Simulation summary

wurtzite AlN (space group P63mc), Ru on Al's site, charge -2, spin 3/2, about C3v symmetry, nucleus: Al with 4 N at 1.88 to 1.89 Å, 5.23 Å from the atom with the most spin by r2SCAN on HSE06 geometries -> quadrupole coupling eQVzz/h of ²⁷Al -0.18 MHz, net spin on the atom (in its Voronoi cell) 0.002 electrons
alpha-alumina (space group R-3c), Hf_{Al}-Zr_{Al} pair, charge +1, spin 1/2, about C3 symmetry, nucleus: Al with 6 O at 1.83 to 2.01 Å, 3.49 Å from the atom with the most spin, mean of 3 alike by PBEsol on HSE06 geometries -> quadrupole coupling eQVzz/h of ²⁷Al -3.81 MHz, net spin on the atom (in its Voronoi cell) 0.001 electrons